DFT results

According to r2SCAN, Fe₈Nb₃Y [#156] has a shear modulus G of 80 GPa and an E of 202 GPa.
According to r2SCAN+U+rVV10, CoNiO₃ [#161] has a net magnetic moment μ of 0.20 μ_B/atom.
At the r2SCAN+rVV10 level, IrAsS₃ [#186] shows a computed bandgap energy of 0.40 eV.
According to r2SCAN, RuY₃GdI₅ [#39] has a mass density of 5.49 g/cm³, a decomposition energy ΔEd (compound minus competing phases) of 1 meV atom⁻¹ and a cohesive energy (E_coh) of 4.17 eV atom⁻¹.